Calculated properties

| Compound | Symmetry | Functional | Remark | Result | experiment |
|---|---|---|---|---|---|
| orthorhombic terbium chromite (TbCrO₃) | #62 | r2SCAN+U | 4f moments left out | magnetic moment 0.00 μB/atom | - |
| orthorhombic Fe₃Li₄MoO₈ | #21 | r2SCAN+U | - | mean atomic volume 9.2 Å³/atom | - |
| tetragonal Co₂Sb₂ScV | #122 | GGA-PBE | - | mean atomic volume 17.4 Å³/atom | - |
| tetragonal strontium ferrate(VI) (SrFeO₄) | #141 | r2SCANh | - | mean atomic volume 15.2 Å³/atom | - |
| GdCu2 | Imma | r2SCAN+rVV10 | - | enthalpy of formation -0.20 eV/atom | - |
| monoclinic Dy₄N₂Se₃ | #12 | r2SCAN meta-GGA | - | negative of the reaction energy for O₂ uptake 8.11 eV per molecule; first-step O₂ uptake by mass 2.1 % | - |
| K2MnAuF8 | C2/m | r2SCAN+U+rVV10 | - | theoretical band-gap energy 2.21 eV | - |
| GdCuS2 | P21/c | GGA-PBE | - | largest local moment 6.87 μB; net magnetization 0.00 T; ferromagnetic stabilization energy relative to the lowest competing magnetic order -4 meV per magnetic atom | - |
| orthorhombic manganese(II) oxide (MnO) | #59 | r2SCAN+U | - | enthalpy of formation -1.88 eV/atom | MnO (Fm-3m): formation enthalpy = -96.5 kcal/mol (291 K) |
| triclinic H₃MnO₄Tl | #2 | r2SCAN+U+rVV10 | - | largest local moment 2.42 μB; net magnetization 0.00 T; ferromagnetic stabilization energy relative to the lowest competing magnetic order -80.6 meV per magnetic atom | - |
| LiTlO2 | Pmc21 | r2SCANh | - | enthalpy of formation -1.24 eV/atom | - |
| MgSiAs2 | P-42c | r2SCAN meta-GGA | - | mean atomic volume 23.4 Å³/atom | - |